Task: estimate the r²SCAN result for a (132)-oriented surface of Hf₃MoZn₂ intermetallic (Cmmm).
Answer: surface energy γ 2.03 J m-2

Q: What does r²SCAN give for the (101) surface of CaAl2O4 (P21/m)?
A: The surface energy γ is 1.22 J m-2.